Simulation summary

| Formula | Space group | Method | Result |
|---|---|---|---|
| monoclinic TiCuKSe3 | P21/m, no. 11 | r²SCAN | electron effective mass along the b axis 0.48 m0; electron effective mass at 9° from the normal to the bc plane 3.0 m0; effective electron mass at 9° to the c direction 7.3 m0 |
| monoclinic Cr2CaF10 | C2, no. 5 | r²SCAN+U | electron effective mass me* along the a direction 16 m0; electron effective mass along the b axis 25 m0 |
| Tl2Bi2NpS6 | C2/m | r²SCAN+rVV10 | electron effective mass at 6° from the normal to the bc plane 3.9 m0; electron effective mass along the b axis 4.1 m0; effective electron mass at 6° to the c direction 12 m0 |
| Rb3Ce2PuTe6 | C2/m | r²SCAN+rVV10 | electron effective mass me* at 15° to [101] 16 m0; electron effective mass along the b axis 27 m0 |
| K4CoIr3S8 | R-3m | r²SCAN | electron effective mass in the ab plane 0.72 m0; c-axis electron effective mass 1.4 m0 |
| Cs3CrBr6 | P21/c | r²SCAN+U+rVV10 | electron effective mass perpendicular to the ab plane 3.0 m0; electron effective mass along the b axis 3.2 m0; electron effective mass me* along the a direction 3.9 m0 |
| Cs4HBrCl2 | P2/m | r²SCAN+rVV10 | electron effective mass along the b axis 0.61 m0; electron effective mass me* at 7° to [101] 0.71 m0; electron effective mass me* at 7° to [10−1] 0.97 m0 |
| trigonal NaKTeCl6 | P312, no. 149 | r²SCAN+rVV10 | electron effective mass in the ab plane 2.7 m0; c-axis electron effective mass 1.4 m0 |
| monoclinic Hf3Ca2O8 | C2/m, no. 12 | r²SCAN | effective electron mass at 7° to the c direction 0.65 m0; electron effective mass along the b axis 1.0 m0; electron effective mass at 7° from the normal to the bc plane 2.4 m0 |
| monoclinic NiBi4S7 | C2/m, no. 12 | r²SCAN | electron effective mass me* along the a direction 1.2 m0; electron effective mass along the b axis 1.2 m0 |
| triclinic KBrCl3 | P1, no. 1 | r²SCAN+rVV10 | electron effective mass along [110] 0.46 m0 |
| C7H3NO4Pb | P21/c | r²SCAN+rVV10 | electron effective mass along the b axis 2.1 m0; effective mass mn* for electrons 2° away from the a axis 16 m0 |
| orthorhombic Mn2Zn4K2Si4O15 | Imm2, no. 44 | r²SCAN+U | electron effective mass me* along the a direction 0.42 m0; c-axis electron effective mass 0.43 m0; electron effective mass along the b axis 0.52 m0 |
| monoclinic Au2Cs6Br3Cl | C2/m, no. 12 | r²SCAN+rVV10 | electron effective mass along the b axis 0.54 m0; electron effective mass perpendicular to the ab plane 0.61 m0; electron effective mass me* along the a direction 0.88 m0 |
| hexagonal Nb2SrBa3O9 | P63/m, no. 176 | r²SCAN | electron effective mass in the ab plane 3.1 m0; c-axis electron effective mass 2.2 m0 |
| Ag3Cl4F | Cc | r²SCAN+rVV10 | electron effective mass at 15° from the normal to the bc plane 4.2 m0; electron effective mass along the b axis 15 m0; effective electron mass at 15° to the c direction 17 m0 |
| orthorhombic SnCaBa | Pnma, no. 62 | r²SCAN | electron effective mass along the b axis 0.15 m0; c-axis electron effective mass 0.54 m0; electron effective mass me* along the a direction 0.80 m0 |
| monoclinic C5H8O3 | C2/c, no. 15 | r²SCAN+rVV10 | effective electron mass at 2° to the c direction 2.1 m0; electron effective mass along the b axis 6.1 m0; electron effective mass at 2° from the normal to the bc plane 8.0 m0 |
| rhombohedral dicobalt trisulfate | R-3c, no. 167 | r²SCAN+U | electron effective mass in the ab plane 13 m0; c-axis electron effective mass 5.9 m0 |
| monoclinic HfCdGeO5 | C2/c, no. 15 | r²SCAN | electron effective mass along the b axis 0.34 m0; electron effective mass at 9° from the normal to the bc plane 0.37 m0; effective electron mass at 9° to the c direction 0.47 m0 |
| Rb3MnH5 | I4/mcm | r²SCAN | electron effective mass in the ab plane 4.6 m0; c-axis electron effective mass 3.7 m0 |
| α-NpNa2O4 | - | r²SCAN | c-axis electron effective mass 2.0 m0 |
| C8H16CoO12 | P-1 | r²SCAN+U+rVV10 | electron effective mass me* along the a direction 1.8 m0; conduction-band effective mass along the ac-plane normal 4.3 m0 |
| Na3Sr3AlP4 | P63mc | r²SCAN+rVV10 | electron effective mass in the ab plane 0.34 m0; c-axis electron effective mass 0.44 m0 |
| orthorhombic AlNS2Cl4 | Pnma, no. 62 | r²SCAN+rVV10 | electron effective mass along the b axis 3.8 m0; c-axis electron effective mass 15 m0; electron effective mass me* along the a direction 21 m0 |
| CdBeSe2 | I-42d | r²SCAN | electron effective mass in the ab plane 0.19 m0; c-axis electron effective mass 0.22 m0 |
| orthorhombic ZrCe2Se5 | Pnma, no. 62 | r²SCAN | electron effective mass along the b axis 0.91 m0; c-axis electron effective mass 1.4 m0; electron effective mass me* along the a direction 1.8 m0 |
| tetragonal Cd2Na2CsF7 | I4/mmm, no. 139 | r²SCAN | electron effective mass in the ab plane 0.48 m0; c-axis electron effective mass 0.54 m0 |
| tetragonal TiCrGeO6 | P42nm, no. 102 | r²SCAN+U | electron effective mass in the ab plane 5.4 m0; c-axis electron effective mass 16 m0 |
| rhombohedral PmSI | R-3m, no. 166 | r²SCAN+rVV10 | electron effective mass in the ab plane 0.98 m0; c-axis electron effective mass 10 m0 |
| orthorhombic C5H4INO | Pna21, no. 33 | r²SCAN+rVV10 | electron effective mass along the b axis 8.8 m0; c-axis electron effective mass 13 m0; electron effective mass me* along the a direction 13 m0 |
| tetragonal TaTlRb2Se4 | I-42m, no. 121 | r²SCAN+rVV10 | electron effective mass in the ab plane 1.3 m0; c-axis electron effective mass 0.82 m0 |